Simulation summary

the study of a defect (r²SCAN+rVV10, against HSE06's band edges) predicts that the H self-interstitial in sodium palladium hydride (Na2PdH6) (Fm-3m) has a defect formation energy at mid-gap under the most favorable growth conditions of 0.56 eV.
the study of a defect (r²SCAN, against HSE06's band edges) gives the H interstitial in lanthanum thorium nitride (LaTh3N5) (R3m) a defect formation energy at mid-gap under the most favorable growth conditions of 0.63 eV.
the study of a defect (r²SCAN+rVV10, against HSE06's band edges) predicts that the H interstitial in zirconium platinum germanide (ZrPtGe) (F-43m) has a defect formation energy at mid-gap under the most favorable growth conditions of 1.78 eV and a formation energy of H_i⁺ at the VBM of 0.99 eV.
the study of a defect (r²SCAN, against HSE06's band edges) predicts that the H interstitial in potassium erbium bromide (KErBr4) (P2/c) has a defect formation energy at mid-gap under the most favorable growth conditions of 2.07 eV.